H2O adsorbed on β-Si3N4(0001) with 6.0 NH2 and 6.0 NH per nm², coverage 0.67 per nm², intact; r2SCAN+rVV10; shortest hydrogen bond (O-H···N, from the adsorbate's H to the acceptor) 1.89 Å; largest change in O-H bond length on adsorption 0.020 Å
Ga(NEt2)3 adsorbed on α-cristobalite SiO2(101) with 4.9 single silanols per nm², coverage 0.61 per nm², intact; r2SCAN+rVV10 (remark: at best metastable, as a reacted form is lower in r2SCAN+rVV10); shortest hydrogen bond (O-H···N, from the surface's H to the acceptor) 1.70 Å; largest change in Ga-N bond length on adsorption 0.041 Å; largest change in C-N bond length on adsorption 0.022 Å; largest change in C-H bond length on adsorption -0.010 Å
NH2 on the hydroxylated (0001) face of alpha-phase Al2O3 bearing 15.3 bridging OH nm⁻², molecular adsorption, coverage 0.73 nm⁻²; r2SCAN+rVV10; shortest hydrogen bond (N-H···O, from the adsorbate's H to the acceptor) 1.95 Å; largest change in N-H bond length on adsorption 0.009 Å
PhSH adsorbed on TiN(111), with a full layer of O in the places of the next N, and H on one O in three, molecular adsorption, coverage 1.08 nm⁻²; r2SCAN+rVV10 (remark: an idealized termination); shortest hydrogen bond (O-H···S, from the surface's H to the acceptor) 2.30 Å; largest change in S-C bond length on adsorption 0.013 Å
HF adsorbed on Si(111), with one F on each top Si atom, coverage 0.87 per nm², intact; r2SCAN+rVV10 (remark: an idealized termination); shortest hydrogen bond (F-H···F, from the adsorbate's H to the acceptor) 1.79 Å; largest change in F-H bond length on adsorption 0.010 Å
clean amorphous InGaZnO4 with adsorbed HCl, molecular adsorption, coverage 0.86 nm⁻²; r2SCAN+rVV10 (remark: one small patch, and a learned potential made the glass; at best metastable, as a reacted form is lower in r2SCAN+rVV10); shortest hydrogen bond (Cl-H···O, from the adsorbate's H to the acceptor) 1.46 Å; largest change in Cl-H bond length on adsorption 0.110 Å
BuPO3H2 adsorbed on 4H-SiC(0001), with one OH on each top Si atom, coverage 0.56 per nm², intact; r2SCAN+rVV10 (remark: an idealized termination); shortest hydrogen bond (O-H···O, from the surface's H to the acceptor) 1.64 Å; largest change in P-O bond length on adsorption -0.030 Å; largest change in O-H bond length on adsorption 0.027 Å
MeOH adsorbed on Si0.5Ge0.5(100), with OH on each dimer's Si and H on its Ge, on alternate sides of the row, molecular adsorption, coverage 0.82 nm⁻²; r2SCAN+rVV10 (remark: one random arrangement of the alloy); shortest hydrogen bond (O-H···O, from the surface's H to the acceptor) 1.71 Å; largest change in O-H bond length on adsorption 0.011 Å; largest change in C-H bond length on adsorption -0.006 Å; largest change in C-O bond length on adsorption 0.003 Å
MeSH adsorbed on amorphous Si2N2O with 1.7 NH2, 3.4 OH and 3.4 NH per nm², molecular adsorption, coverage 0.85 nm⁻²; r2SCAN+rVV10 (remark: one small patch, and a learned potential made the glass; the surface is metastable, as it has a lower form); shortest hydrogen bond (S-H···N, from the adsorbate's H to the acceptor) 2.06 Å; largest change in S-H bond length on adsorption 0.019 Å; largest change in S-C bond length on adsorption 0.005 Å; largest change in C-H bond length on adsorption 0.001 Å
Co(CO)3(NO) adsorbed on hydroxylated anatase TiO2(001), with 4.7 terminal OH per nm², coverage 0.78 per nm², intact; r2SCAN+rVV10 (remark: the real surface's reconstruction is left out); shortest hydrogen bond (O-H···O, from the surface's H to the acceptor) 2.13 Å
adsorbed H2S on rutile SnO2(110) after fluorination to 4.7 terminal plus 4.7 bridging F per nm², molecular adsorption, coverage 0.78 nm⁻²; r2SCAN+rVV10; shortest hydrogen bond (S-H···F, from the adsorbate's H to the acceptor) 2.15 Å; largest change in S-H bond length on adsorption 0.006 Å